Simulation summary

We ran r2SCAN+rVV10 on CmSCl (P21/c) and found that its electron density of states mass is 5.9 m_e, its effective density of conduction states at 300 K is 3.6e+20 per cm³, its distance to the next conduction band of its spin is 0.00 eV, its hole mass is 1.1 m_e, its hole density of states mass is 3.1 m_e and its effective density of valence states at 300 K is 1.4e+20 per cm³.